{"compound": "FeCo4Mn", "space_group": "P6/mmm", "system": "+2.4% uniaxial strain along [0001]", "method": "GGA-PBEsol", "remark": "doubtful", "total magnetic moment per atom [μB per atom]": 0.67}
{"compound": "intermetallic ZrAuZn4", "space_group": "No. 191", "method": "HSE12s+SOC", "DOS near E_F (about ±0.2 eV) [states/eV per atom]": 0.365}
{"compound": "Mg2AgInSe4", "space_group": "I-42m", "system": "+0.75% biaxial strain in the (100) plane", "method": "HSE", "computed minimum direct band gap [eV]": 2.132, "strain energy per atom [meV atom⁻¹]": 0.421, "mean in-plane normal stress in the tension-positive convention [GPa]": 0.328}
{"compound": "dicopper tin trisulfide", "space_group": "No. 44", "system": "at p = 6 GPa", "method": "HSE", "remark": "doubtful", "computed band-gap energy [eV]": 0.75}